Computed values

B4 ZnO, yttrium at the zinc position, charge +1
functional: r2SCAN
remark: such values missed their lab check, which had only other elements
initial-state Zn 2p core-level binding-energy shift relative to the perfect crystal, averaged over 3 atoms 3.2 Å from the defect center: 0.57 eV
initial-state Zn 2p core-level binding-energy shift relative to the perfect crystal, averaged over 6 atoms 3.3 Å from the defect center: 0.51 eV
initial-state Zn 2p core-level binding-energy shift relative to the perfect crystal, averaged over 2 atoms 3.4 Å from the defect center: 0.52 eV